First-principles data

crystal & method & mean atoms-in-molecules (AIM) charge on Ba [e] & mean atoms-in-molecules (AIM) charge on Ta [e] & mean atoms-in-molecules (AIM) charge on O [e] \\
\hline
hexagonal perovskite Ta₄Ba₅O₁₅ & r²SCAN & 1.61 & 2.93 & -1.32 \\